Computed values

Lu₂GeO₅ [C2/c]
functional: r2SCAN
wavenumber of the highest-lying longitudinal polar phonon: 863 cm⁻¹

Sr3Pt2O6 [C2/c], at 600 K
functional: r2SCAN
κ_L: 2.5 W/mK
lattice thermal conductivity without isotope scattering: 2.5 W/mK
lattice thermal conductivity κ_L for 100 nm grains: 2.1 W/mK
thermal diffusivity of the lattice: 0.91 mm²/s
constant-volume volumetric heat capacity ρc_v: 2.71 MJ/(m³ K)
heat-capacity-weighted anharmonic phonon linewidth as a percentage of frequency: 3.3